| Compound | Space group | System | Method | Remark | Result |
|---|---|---|---|---|---|
| CuAlTe2 | I-42d | (112) surface | r2SCAN+rVV10 | may be polar | surface energy 0.62 J/m^2 |
| PbCaTe$_2$ | P4/mmm | - | r2SCAN+rVV10 | - | calculated E$_g$ 1.28 eV |